Computed values

Compound & System & Method & Remark & C_Q(¹⁷O) [MHz] & Asymmetry parameter η of the electric field gradient tensor \\
\hline
amorphous InGaZnO4 & O atom (bonded to 1 In and 2 Ga; 2.89 Å from the defect) at interstitial H (charge -1; as H on metal; nearest metals In at 1.9 Å, In at 2.0 Å, Ga at 3.2 Å, Ga at 3.3 Å and Ga at 3.4 Å) & r²SCAN & such values missed their lab check; a learned potential made the glass; usually not the lowest form at this charge; includes a lasting rearrangement of the glass & 5.49 & 0.28 \\